Calculated properties

YInGa2O6 [P-3m1] | PBEsol | c13 142.1 GPa | c33 259.8 GPa | c44 98.49 GPa | Poisson's ratio (Hill) 0.318 | polycrystalline longitudinal elastic wave velocity vl 6.759 km/s | polycrystalline transverse sound velocity 3.489 km/s
tetragonal Ge5 Hf1 N8 [I-4] | PBE | calculated band gap 1.70 eV
trigonal As1 Ga1 In1 N1 [P3m1] | PET-OMAD-S+D3(BJ) (machine-learned potential) | enthalpy of formation -0.04 eV/atom
monoclinic Al1 Ga5 N3 Sb3 [Pm], (010) biaxial strain, ε = -1% | PBE | near-Fermi-level density of states (DOS, window half-width ≈ 0.4 eV) 0.131 states/eV per atom